Crystal & Space group & System & Functional & Remark & Q with thermal equilibrium vacancies [eV] & E$_a$ for diffusion at constant c$_v$ [eV] \\
\hline
Os & P63/mmc & Ti migration by the vacancy mechanism, on Os's site, paired with a vacancy of Os & optB86b-vdW on r2SCAN geometries & the same calculation in r2SCAN missed its lab check on differences between solutes & 6.32 & 3.02 \\